{"formula": "BiSbSTe2", "sg": "Cm", "case": "+2% uniaxial strain along [010], other dimensions held", "xc": "r2SCAN+D3(BJ)", "mean distance to the nearest neighbour [Å]": 2.896, "shortest distance from Te to its first shell of neighbours [Å]": 2.917, "longest distance from Te to its first shell of neighbours [Å]": 3.194}
{"formula": "BeCdZn2Se4", "sg": "R3m", "case": "on the lattice of BeCdZn2S4", "xc": "r²SCAN", "mean distance to the nearest neighbour [Å]": 2.283, "mean distance from the Se site to its 4 nearest neighbours [Å]": 2.343}
{"formula": "ilmenite-type zinc metasilicate", "case": "-2.25% uniaxial strain along [1-100], other dimensions held", "xc": "HSE06", "mean distance to the nearest neighbour [Å]": 1.795, "shortest distance from Si to its first shell of neighbours [Å]": 1.749, "longest distance from Si to its first shell of neighbours [Å]": 1.806}
{"formula": "BeZn2STe2", "sg": "P63mc", "case": "+3% biaxial strain in the (11-20) plane, other dimensions held", "xc": "HSE06", "mean distance to the nearest neighbour [Å]": 2.416, "shortest distance from Te to its first shell of neighbours [Å]": 2.522, "longest distance from Te to its first shell of neighbours [Å]": 2.722}
{"formula": "WRuAl", "sg": "P3112", "case": "on the lattice of WCuAl", "xc": "r²SCAN", "mean distance to the nearest neighbour [Å]": 2.599, "mean distance from the Ru site to its 12 nearest neighbours [Å]": 2.720}
{"formula": "Ga4AlAs3Sb2", "sg": "R3m", "case": "+2.4% biaxial strain in the (10-10) plane, other dimensions held", "xc": "r²SCAN", "mean distance to the nearest neighbour [Å]": 2.539, "shortest distance from Sb to its first shell of neighbours [Å]": 2.613, "longest distance from Sb to its first shell of neighbours [Å]": 2.715}
{"formula": "Mg3Zn4S5Se2", "sg": "R3m", "case": "+3.6% shear strain between [0001] and [11-20]", "xc": "HSE06", "mean distance to the nearest neighbour [Å]": 2.398, "shortest distance from Mg to its first shell of neighbours [Å]": 2.426, "longest distance from Mg to its first shell of neighbours [Å]": 2.571}
{"formula": "W2MoCr", "sg": "Fm-3m", "case": "on the lattice of V2MoCr", "xc": "r²SCAN", "mean distance to the nearest neighbour [Å]": 2.583, "mean distance from the W site to its 8 nearest neighbours [Å]": 2.583}
{"formula": "purple plague (AuAl2)", "case": "+2.4% biaxial strain in the (001) plane, other dimensions held", "xc": "r²SCAN", "mean distance to the nearest neighbour [Å]": 2.644, "shortest distance from Al to its first shell of neighbours [Å]": 2.644, "longest distance from Al to its first shell of neighbours [Å]": 2.644}
{"formula": "wurtzite CdSe", "sg": "P63mc", "case": "+1% biaxial strain in the (10-10) plane, other dimensions held", "xc": "r²SCAN", "mean distance to the nearest neighbour [Å]": 2.670, "shortest distance from Cd to its first shell of neighbours [Å]": 2.670, "longest distance from Cd to its first shell of neighbours [Å]": 2.680}
{"formula": "Cd2SnO4 (cadmium stannate)", "sg": "Pbam", "case": "+3.6% shear strain between [001] and [010]", "xc": "HSE06", "mean distance to the nearest neighbour [Å]": 2.120, "shortest distance from Sn to its first shell of neighbours [Å]": 2.046, "longest distance from Sn to its first shell of neighbours [Å]": 2.104}
{"formula": "TeSe3O12", "sg": "P2", "case": "+1.5% shear strain between [001] and [010]", "xc": "r²SCAN", "mean distance to the nearest neighbour [Å]": 1.804, "shortest distance from Se to its first shell of neighbours [Å]": 1.766, "longest distance from Se to its first shell of neighbours [Å]": 1.882}
{"formula": "Ba3Sb2O8", "sg": "R-3m", "case": "on the lattice of Ba3As2O8", "xc": "r²SCAN", "mean distance to the nearest neighbour [Å]": 2.021, "mean distance from the Sb site to its 4 nearest neighbours [Å]": 1.859}
{"formula": "AlBN2", "sg": "Pmn21", "case": "-1.5% biaxial strain in the (001) plane, other dimensions held", "xc": "r²SCAN", "mean distance to the nearest neighbour [Å]": 1.623, "shortest distance from N to its first shell of neighbours [Å]": 1.529, "longest distance from N to its first shell of neighbours [Å]": 1.851}
{"formula": "KBiO2", "sg": "C2/c", "xc": "PBEsol", "remark": "doubtful", "mean distance to the nearest neighbour [Å]": 2.248}
{"formula": "HfSi2O6", "sg": "Cm", "case": "on the lattice of HfTi2O6", "xc": "r²SCAN", "mean distance to the nearest neighbour [Å]": 1.875, "mean distance from the Si site to its 6 nearest neighbours [Å]": 1.924}
{"formula": "NaAgAl2S4", "sg": "I-4", "xc": "HSE06", "remark": "doubtful: two programs disagree under PBEsol", "mean distance to the nearest neighbour [Å]": 2.358, "lattice constant c [Å]": 9.991, "mean distance from the Al site to its 4 nearest neighbours [Å]": 2.258}
{"formula": "AlZr6Sn", "sg": "P-6m2", "case": "on the lattice of MgZr6Sn", "xc": "PBEsol", "mean distance to the nearest neighbour [Å]": 3.081, "mean distance from the Al site to its 12 nearest neighbours [Å]": 3.116}
{"formula": "Cd6Si2N", "sg": "Fm-3m", "case": "on the lattice of Mg6Si2N", "xc": "r²SCAN", "mean distance to the nearest neighbour [Å]": 2.394, "mean distance from the Cd site to its first shell of neighbours [Å]": 2.224}
{"formula": "HfTa2W3C6", "sg": "P4mm", "case": "on the lattice of HfTa2Nb3C6", "xc": "r²SCAN", "mean distance to the nearest neighbour [Å]": 2.220, "mean distance from the W site to its 6 nearest neighbours [Å]": 2.245}
{"formula": "Zr2Se3Te", "sg": "P-6m2", "case": "on the lattice of Nb2Se3Te", "xc": "r2SCAN+rVV10", "mean distance to the nearest neighbour [Å]": 2.707, "mean distance from the Zr site to its 6 nearest neighbours [Å]": 2.708}
{"formula": "CsCdTlCl6", "sg": "P312", "case": "+1.5% biaxial strain in the (0001) plane, other dimensions held", "xc": "r²SCAN", "mean distance to the nearest neighbour [Å]": 2.730, "shortest distance from Cs to its first shell of neighbours [Å]": 3.546, "longest distance from Cs to its first shell of neighbours [Å]": 3.546}
{"formula": "TeSe3O", "sg": "P1", "case": "+2% biaxial strain in the (010) plane, other dimensions held", "xc": "HSE06", "mean distance to the nearest neighbour [Å]": 2.159}
{"formula": "zinc-blende AlAs", "sg": "F-43m", "case": "+2% biaxial strain in the (111) plane, other dimensions held", "xc": "r²SCAN", "mean distance to the nearest neighbour [Å]": 2.475, "shortest distance from As to its first shell of neighbours [Å]": 2.475, "longest distance from As to its first shell of neighbours [Å]": 2.497}
{"formula": "WP2 (tungsten diphosphide)", "sg": "Cmc21", "case": "+2.25% shear strain between [010] and [100]", "xc": "r²SCAN", "mean distance to the nearest neighbour [Å]": 2.261, "shortest distance from W to its first shell of neighbours [Å]": 2.468, "longest distance from W to its first shell of neighbours [Å]": 2.509}
{"formula": "MgAg2GeSe4", "sg": "I-4", "case": "+1.6% uniaxial strain along [100], other dimensions held", "xc": "HSE06", "mean distance to the nearest neighbour [Å]": 2.485, "shortest distance from Se to its first shell of neighbours [Å]": 2.381, "longest distance from Se to its first shell of neighbours [Å]": 2.725}
{"formula": "CsZnAs", "sg": "P-6m2", "case": "on the lattice of CsZnP", "xc": "r²SCAN", "mean distance to the nearest neighbour [Å]": 2.828, "mean distance from the As site to its 3 nearest neighbours [Å]": 2.364}
{"formula": "ZrAu2In", "sg": "Pmmm", "case": "on the lattice of ZrIr2In", "xc": "r²SCAN", "mean distance to the nearest neighbour [Å]": 2.833, "mean distance from the Au site to its 12 nearest neighbours [Å]": 2.919}
{"formula": "KAgTl2O2", "sg": "Cm", "case": "on the lattice of KNaTl2O2", "xc": "r²SCAN", "mean distance to the nearest neighbour [Å]": 2.403, "mean distance from the Ag site to its 3 nearest neighbours [Å]": 2.354}
{"formula": "L12 titanium trialuminide", "case": "+3% shear strain between [110] and [001]", "xc": "r²SCAN", "mean distance to the nearest neighbour [Å]": 2.767, "shortest distance from Al to its first shell of neighbours [Å]": 2.767, "longest distance from Al to its first shell of neighbours [Å]": 2.827}
{"formula": "NbPd6Ga", "sg": "P4/mmm", "case": "on the lattice of NbNi6Ga", "xc": "PBEsol", "mean distance to the nearest neighbour [Å]": 2.515, "mean distance from the Pd site to its 12 nearest neighbours [Å]": 2.528}
{"formula": "InAu2Sb", "sg": "Pm", "case": "+1.5% uniaxial strain along [010], other dimensions held", "xc": "r²SCAN", "mean distance to the nearest neighbour [Å]": 2.805, "shortest distance from Sb to its first shell of neighbours [Å]": 2.811, "longest distance from Sb to its first shell of neighbours [Å]": 2.921}